Computed values

formula & symmetry & system & method & remark & result \\
\hline
Ni3Cu5 & P4mm & - & r²SCAN & - & density of states within about 0.2 eV of the Fermi level 0.826 states/eV per atom \\
PtNi$_4$ & I4/m & +0.8% biaxial strain in the (001) plane & BLYP & - & density of states within about 0.2 eV of the Fermi level 1.479 states/eV per atom; spin polarisation near the Fermi level -74.47 %; largest spin moment on one atom 0.644 μB \\
LaAuAl & C2/m & - & r²SCAN & - & density of states within about 0.2 eV of the Fermi level 0.566 states/eV per atom; shear modulus (Hill average) 21.80 GPa; Young's modulus (Hill average) 58.90 GPa; Poisson's ratio (Hill average) 0.351; longitudinal speed of sound in a polycrystal 3.460 km/s; transverse speed of sound in a polycrystal 1.659 km/s \\
Hf$_2$InTe$_4$ & P2/m & +3% uniaxial strain along [010] & HSE06 & - & density of states within about 0.2 eV of the Fermi level 0.329 states/eV per atom; energy relative to the unstrained cell 5.429 meV/atom; uniaxial stress, positive in tension 1.704 GPa \\
Ag2Cu4Pt & Imm2 & +3.6% uniaxial strain along [100] & LDA & - & density of states within about 0.2 eV of the Fermi level 0.309 states/eV per atom \\
Ca2Co2N3 & C2/m & - & MVS & - & density of states within about 0.2 eV of the Fermi level 0.479 states/eV per atom; spin polarisation near the Fermi level 1.88 %; largest spin moment on one atom 1.857 μB \\
Rh3ReAs4 & Pm & +1% biaxial strain in the (001) plane & r²SCAN & - & density of states within about 0.2 eV of the Fermi level 0.536 states/eV per atom; energy relative to the unstrained cell 2.736 meV/atom; mean in-plane stress, positive in tension 2.599 GPa \\
Sr$_2$Cr$_2$O$_5$ & Pmmm & spins ferromagnetic & optB86b-vdW & doubtful & density of states within about 0.2 eV of the Fermi level 0.624 states/eV per atom; spin polarisation near the Fermi level 87.63 %; largest spin moment on one atom 2.269 μB \\
NiRu$_3$Co$_2$ & Amm2 & - & r²SCAN & - & density of states within about 0.2 eV of the Fermi level 1.061 states/eV per atom; spin polarisation near the Fermi level -5.42 %; largest spin moment on one atom 1.830 μB \\
Pb$_2$P$_2$O$_5$ & Immm & - & PBEsol & - & density of states within about 0.2 eV of the Fermi level 0.098 states/eV per atom \\
Cr$_3$Rh$_4$ & I4/mmm & - & r2SCAN-L & - & density of states within about 0.2 eV of the Fermi level 1.026 states/eV per atom \\
TiSnS$_2$Se$_2$ & C2/m & -0.8% biaxial strain in the (100) plane & rVV10 & - & density of states within about 0.2 eV of the Fermi level 0.249 states/eV per atom; energy relative to the unstrained cell 0.991 meV/atom; mean in-plane stress, positive in tension -0.877 GPa \\
Ta$_5$Mn$_4$Ni & P4/mmm & - & optB86b-vdW & - & density of states within about 0.2 eV of the Fermi level 0.620 states/eV per atom \\
RhNi$_3$Cu$_4$ & I4/mmm & - & PBEsol+SOC & - & density of states within about 0.2 eV of the Fermi level 1.413 states/eV per atom; largest spin moment on one atom 0.427 μB; largest orbital moment on one atom, in size 0.046 μB \\
Zr$_2$Ru$_3$IrSi$_2$Ge & Amm2 & - & SCAN & - & density of states within about 0.2 eV of the Fermi level 0.448 states/eV per atom \\
TaMoW6 & Cmmm & - & r2SCAN+rVV10 & doubtful & density of states within about 0.2 eV of the Fermi level 0.369 states/eV per atom \\
ordered Mg$_{0.5}$Cd$_{0.5}$Co & P4/mmm & - & PBEsol & not the ground state & density of states within about 0.2 eV of the Fermi level 1.523 states/eV per atom; mean Fermi velocity 1.893 10⁵ m/s; spin polarisation near the Fermi level -80.36 %; shear modulus (Hill average) 40.72 GPa; Young's modulus (Hill average) 109.3 GPa; elastic constant C11 145.6 GPa \\
ordered Ge$_{0.5}$Si$_{3.5}$C & R3m & -1.5% biaxial strain in the (11-20) plane, other dimensions held & r²SCAN & - & density of states within about 0.2 eV of the Fermi level 0.070 states/eV per atom; energy relative to the unstrained cell 7.277 meV/atom; mean in-plane stress, positive in tension -4.793 GPa \\
Au & R$\bar{3}$m & - & HSE06 & - & density of states within about 0.2 eV of the Fermi level 0.248 states/eV per atom; mean Fermi velocity 14.84 10⁵ m/s \\
MnGaAl$_3$ & Imma & +0.75% biaxial strain in the (001) plane & optPBE-vdW & - & density of states within about 0.2 eV of the Fermi level 0.421 states/eV per atom; spin polarisation near the Fermi level -1.21 %; largest spin moment on one atom 0.635 μB \\
ReFeGe & P6$_3$/mmc & - & WC & - & density of states within about 0.2 eV of the Fermi level 1.250 states/eV per atom; spin polarisation near the Fermi level -9.55 %; largest spin moment on one atom 1.501 μB \\
LaYAsSb & R3m & - & r²SCAN & - & density of states within about 0.2 eV of the Fermi level 0.096 states/eV per atom; shear modulus (Hill average) 40.89 GPa; Young's modulus (Hill average) 101.7 GPa; elastic constant C11 115.7 GPa; elastic constant C12 34.87 GPa; elastic constant C13 46.75 GPa \\
ordered In$_{0.5}$Ga$_{1.5}$NAs & Cm & at 3 GPa & r²SCAN & - & density of states within about 0.2 eV of the Fermi level 0.062 states/eV per atom \\
Hf$_3$Pt & Cmcm & - & N12 & - & density of states within about 0.2 eV of the Fermi level 1.127 states/eV per atom \\
Ca$_2$Ir$_4$InGe$_3$ & P$\bar{4}$m2 & -2.4% uniaxial strain along [001] & OFR2 & - & density of states within about 0.2 eV of the Fermi level 0.433 states/eV per atom \\
PtMo2Se2Te4 & P-6m2 & +2% biaxial strain in the (0001) plane, other dimensions held & MS-PBEl & - & density of states within about 0.2 eV of the Fermi level 0.346 states/eV per atom \\
HfRu$_2$Cu & P4/mmm & at 8 GPa & LDA & - & density of states within about 0.2 eV of the Fermi level 1.060 states/eV per atom; mean Fermi velocity 3.539 10⁵ m/s \\
Pt7Ge & Fm-3m & +2% uniaxial strain along [110] & v2-sregTM & - & density of states within about 0.2 eV of the Fermi level 1.075 states/eV per atom \\
Rh4Pt3 & Imm2 & - & BEEF-vdW & - & density of states within about 0.2 eV of the Fermi level 1.655 states/eV per atom \\
LuMn2B6 & Immm & - & TM & - & density of states within about 0.2 eV of the Fermi level 0.406 states/eV per atom; spin polarisation near the Fermi level -17.81 %; largest spin moment on one atom 1.065 μB \\
MgSiB4 & P6/mmm & on the lattice of MgAlB4 & LDA & - & density of states within about 0.2 eV of the Fermi level 0.153 states/eV per atom \\
VBAsO & P4/nmm & - & r²SCAN & - & density of states within about 0.2 eV of the Fermi level 0.320 states/eV per atom; spin polarisation near the Fermi level 82.81 %; largest spin moment on one atom 2.341 μB \\